Simulation summary

| crystal | case | method | remark | r(Ru-Cl) at the TS, bond formed [angstrom] | Ru-Cl separation at the saddle point (bond broken in the reaction) [angstrom] | lower bound on ν‡, the imaginary frequency at the saddle point [1/cm] |
|---|---|---|---|---|---|---|
| Ru(10-10) with 1.1 Cl per nm² on its terrace | etch step *RuCl2 + *Cl → RuCl3(g) (the Ru is an adatom, and takes Cl from the terrace), 0.92 nm² cell | r2SCAN+rVV10 | its electronic state is in doubt; r2SCAN+rVV10's magnetism here may be an artefact | 3.31 | 3.49 | 67 |